First-principles data

crystal; case; method; remark; maximum attractive force on the departing H2O [eV/Å]; upward displacement of the H2O at maximum restoring force [Å]; H2O exit angle relative to the normal as it clears the surface [degrees]; lateral center-of-mass kinetic energy of H2O upon detachment from the surface [eV]; rovibrational kinetic energy of H2O as it clears the surface [eV]; kinetic energy in the slab upon escape of the H2O species [eV]
rearranged form of bare monoclinic HfO2(001), then modified (added HCl: 11.4 per nm²); recoil ejection of H2O from the surface, single 1.796 eV recoil event, entire H2O fragment knocked perpendicularly away from the surface, initially held by 1 O–Hf bond with its O atom 2.31 Å lower than the highest atom, lateral cell area 1.06 nm², 0 K; r2SCAN molecular dynamics; may be off, as the trajectory didn't conserve energy well; 0.90; 1.29; 9; 0.00; 0.01; 0.42